rVV10 predicts that TeSe2 [R-3m] has a volume of 29 Å³/atom.
MACE-MPA-0 (machine-learned potential) predicts that La5Ag4Cu [P4/mmm] has a volume of 27 Å³/atom.